{"formula": "Y4C7", "sg": "P21/c", "case": "at 600 K", "xc": "r2SCAN meta-GGA", "median free path of the heat carriers [nm]": 18, "median group velocity of heat-carrying phonons [km/s]": 3.0, "median relaxation time τ of the heat carriers [ps]": 5.8}